Simulation summary

At the r2SCAN, from the optical spectrum level, CaPtSr3 in Pm-3m shows an intraband plasma frequency of 2.97 eV.
According to DFT-r2SCAN, Au4Pb in I4/m has a theoretical energy band gap of 0.00 eV.
According to r2SCAN+rVV10, Br6CeK2 in P-31m has a mean atomic volume of 38.0 Å^3/atom.
According to DFT-PBEsol, AcPd in Cmcm has an Allen–Dynes logarithmic average frequency of 7.6 meV and a λ × mean-squared phonon energy of 25 meV².
According to DFT-r2SCAN, AlLaNb2O8 in P-3m1 has a mean atomic volume of 15.0 Å^3/atom.
At the r2SCAN with independent particles and r2SCAN's gap, where absorption reaches 1 per μm level, LuZnPO in R-3m (remark: by direct transitions alone, 1.10 eV above the indirect gap) shows a photon energy at α = 1 × 10⁴ cm⁻¹ of 2.41 eV.
At the a learned potential, quasi-harmonic to first order, on a structure that the potential relaxed and DFT didn't level, Li4MoRh6Sb6 in Im-3m shows a thermal expansion coefficient along the c axis at 300 K from a machine-learned potential of 8.8 10⁻⁶/K.
According to DFT-PBEsol, BKLi2O3 in Amm2 has a static dielectric constant of 5.3.